DFT results

the study of adsorption in BEEF-vdW (on RPBE's structures) gives a (010) slab of AlZr3C in Cmcm (slab: large) a Bayesian error estimate for the N2 adsorption energy (BEEF-vdW) of 0.48 eV.